Simulation summary

When LaY2AlN [P4/mmm, No. 123] is calculated with HSE06, the density of states N(E) averaged over approximately EF ± 0.4 eV is 0.328 states/eV per atom.
When Ca2Ir2Ag [Immm, No. 71] is calculated with SCAN+rVV10, the density of states N(E) averaged over approximately EF ± 0.4 eV is 0.434 states/eV per atom.
We ran WC on Pd2PtIn3 [P-3m1, No. 164] and found that its density of states N(E) averaged over approximately EF ± 0.4 eV is 0.366 states/eV per atom and its highest Gamma-point phonon wavenumber of the calculated cell is 152.2 cm^-1.
When Hf2ZrTi3N6 [C2/m, No. 12] is calculated with r2SCAN, the density of states N(E) averaged over approximately EF ± 0.4 eV is 0.386 states/eV per atom, the highest Gamma-point phonon wavenumber of the calculated cell is 551.2 cm^-1 and the formation energy referenced to the R-3m phases of HfTiN2 and ZrTiN2 is -0.220 meV/atom.
We ran BLYP on MnVCo6Si4 [C2/m, No. 12] and found that its density of states N(E) averaged over approximately EF ± 0.4 eV is 0.751 states/eV per atom, its spin polarisation near the Fermi level is -1.34 % and its highest spin magnetic moment among all atomic sites is 2.999 μ_B.
We ran PBEsol on Cd2SnPbGe2P2As2 [P1, No. 1] and found that its density of states N(E) averaged over approximately EF ± 0.4 eV is 0.149 states/eV per atom, its G_VRH is 22.95 GPa, its Hill-averaged Young's modulus is 60.41 GPa, its highest Gamma-point phonon wavenumber of the calculated cell is 316.7 cm^-1, its formation energy referenced to the P1 phases of CdSnGePAs and CdPbGePAs is 1.889 meV/atom and its νH is 0.316.
When PdAg [Fddd, No. 70] is calculated with HISS, the density of states N(E) averaged over approximately EF ± 0.4 eV is 0.196 states/eV per atom.
We ran HSE06 on La3GdY4Bi4 [C2/m] and found that its density of states N(E) averaged over approximately EF ± 0.4 eV is 0.599 states/eV per atom, its spin polarisation near the Fermi level is 0.19 %, its highest spin magnetic moment among all atomic sites is 7.676 μ_B and its formation energy referenced to the I4/mmm phases of LaYBi and GdYBi is 3.449 meV/atom.
When Mg2NiAl3 [P63/mmc, No. 194] is calculated with HISS+SOC, the density of states N(E) averaged over approximately EF ± 0.4 eV is 0.251 states/eV per atom.
We ran HSE06 on ScZrNiZn [P4mm, No. 99] and found that its density of states N(E) averaged over approximately EF ± 0.4 eV is 0.530 states/eV per atom and its highest Gamma-point phonon wavenumber of the calculated cell is 254.3 cm^-1.
When TiAg2 [P6/mmm, No. 191] is calculated with HISS, the density of states N(E) averaged over approximately EF ± 0.4 eV is 0.609 states/eV per atom and the highest Gamma-point phonon wavenumber of the calculated cell is 215.1 cm^-1.
We ran PBEsol on Al4N2PAs [Pmm2, No. 25] and found that its density of states N(E) averaged over approximately EF ± 0.4 eV is 0.141 states/eV per atom and its highest Gamma-point phonon wavenumber of the calculated cell is 575.0 cm^-1.
We ran LDA on modderite (cobalt arsenide) and found that its density of states N(E) averaged over approximately EF ± 0.4 eV is 0.551 states/eV per atom.
When Au10CoNi [I4/mmm, No. 139] is calculated with TASK (remark: not the ground state), the density of states N(E) averaged over approximately EF ± 0.4 eV is 0.467 states/eV per atom, the spin polarisation near the Fermi level is -41.87 % and the highest spin magnetic moment among all atomic sites is 2.255 μ_B.
When PdPt5Ag2 [Immm] is calculated with PBEsol, the density of states N(E) averaged over approximately EF ± 0.4 eV is 0.974 states/eV per atom, the G_VRH is 73.06 GPa, the Hill-averaged Young's modulus is 198.3 GPa, the highest Gamma-point phonon wavenumber of the calculated cell is 221.6 cm^-1, the formation energy referenced to the Cmmm phases of Pd3Ag and Pt3Ag is 7.117 meV/atom and the νH is 0.357.
When La3GeS2 [Immm] is calculated with PBEsol, the density of states N(E) averaged over approximately EF ± 0.4 eV is 0.384 states/eV per atom and the highest Gamma-point phonon wavenumber of the calculated cell is 239.9 cm^-1.
When Sc6In2GaS3 [C2/m, No. 12] is calculated with HSE06, the density of states N(E) averaged over approximately EF ± 0.4 eV is 0.378 states/eV per atom, the G_VRH is 50.10 GPa, the Hill-averaged Young's modulus is 125.5 GPa, the highest Gamma-point phonon wavenumber of the calculated cell is 369.5 cm^-1, the formation energy referenced to the R-3m phases of Sc2InS and Sc2GaS is 17.12 meV/atom and the νH is 0.252.
When Sr2Mg2PdPtSi4 [C222] is calculated with PBEsol, the density of states N(E) averaged over approximately EF ± 0.4 eV is 0.353 states/eV per atom, the G_VRH is 53.89 GPa, the Hill-averaged Young's modulus is 133.9 GPa, the highest Gamma-point phonon wavenumber of the calculated cell is 404.3 cm^-1, the formation energy referenced to the I-4m2 phases of SrMgPdSi2 and SrMgPtSi2 is -0.983 meV/atom and the νH is 0.243.
When LaGe5 [Immm] is calculated with r2SCAN+rVV10, the density of states N(E) averaged over approximately EF ± 0.4 eV is 0.386 states/eV per atom.
When Ta3Nb3Cd3Ag [Amm2, No. 38] is calculated with LDA, the density of states N(E) averaged over approximately EF ± 0.4 eV is 0.644 states/eV per atom.
When Sr2Mg2Pd2Sn3Ge [C2] is calculated with PBEsol, the density of states N(E) averaged over approximately EF ± 0.4 eV is 0.413 states/eV per atom, the G_VRH is 24.86 GPa, the Hill-averaged Young's modulus is 65.62 GPa, the highest Gamma-point phonon wavenumber of the calculated cell is 293.3 cm^-1, the formation energy referenced to the I-4m2 phases of SrMgPdGe2 and SrMgPdSn2 is -1.552 meV/atom and the νH is 0.320.
When Sc4HfTiIr6 [C2/m, No. 12] (biaxial ε∥ = -1%, (100) plane) is calculated with r2SCAN, the density of states N(E) averaged over approximately EF ± 0.4 eV is 0.466 states/eV per atom, the strain energy Es is 3.604 meV/atom and the mean biaxial stress (tension positive) is -3.413 GPa.
When HfSnPt3Se10 [P3m1, No. 156] (pressure: 1.5 GPa) is calculated with HSE06+D3(BJ), the density of states N(E) averaged over approximately EF ± 0.4 eV is 0.089 states/eV per atom.
When CsCl-type MnRh is calculated with PBEsol (remark: not the ground state), the density of states N(E) averaged over approximately EF ± 0.4 eV is 1.176 states/eV per atom, the highest Gamma-point phonon wavenumber of the calculated cell is 209.4 cm^-1 and the highest spin magnetic moment among all atomic sites is 3.422 μ_B. Experiment gives MnRh (tetragonal CuAu (L1_0) type, P4/mmm) an ordered moment of 2.3 μB (for Mn, 77 K, neutron diffraction).
When Ca5Ag [P4/mmm, No. 123] is calculated with PBEsol, the density of states N(E) averaged over approximately EF ± 0.4 eV is 1.022 states/eV per atom.
When Pd3FeAg2 [P4/mmm, No. 123] is calculated with HSE12 (remark: doubtful: it relaxed to a cell whose proportions differ from the given one's by over 8%), the density of states N(E) averaged over approximately EF ± 0.4 eV is 0.265 states/eV per atom, the spin polarisation near the Fermi level is -24.82 % and the highest spin magnetic moment among all atomic sites is 3.817 μ_B.
We ran r2SCAN on RhIn [R-3m] and found that its density of states N(E) averaged over approximately EF ± 0.4 eV is 0.485 states/eV per atom.
When Cu4Ni2Sn3Sb3 [R32, No. 155] (biaxial ε∥ = +3%, (11-20) plane) is calculated with MGGAC, the density of states N(E) averaged over approximately EF ± 0.4 eV is 0.393 states/eV per atom.
We ran LDA on Ag2O [Pnma] and found that its density of states N(E) averaged over approximately EF ± 0.4 eV is 0.253 states/eV per atom.
When BaAuAgSn2 [F222] is calculated with optPBE-vdW, the density of states N(E) averaged over approximately EF ± 0.4 eV is 0.427 states/eV per atom.
When Al3GaN2AsSb [Pmm2, No. 25] is calculated with HSE06, the density of states N(E) averaged over approximately EF ± 0.4 eV is 0.113 states/eV per atom and the highest Gamma-point phonon wavenumber of the calculated cell is 788.0 cm^-1.
When Pd2PtTeS5 [Cm, No. 8] is calculated with rVV10, the density of states N(E) averaged over approximately EF ± 0.4 eV is 0.303 states/eV per atom, the G_VRH is 28.83 GPa, the Hill-averaged Young's modulus is 71.18 GPa, the highest Gamma-point phonon wavenumber of the calculated cell is 318.4 cm^-1, the formation energy referenced to the Cm phases of Pt3TeS5 and Pd3TeS5 is -11.12 meV/atom and the νH is 0.234.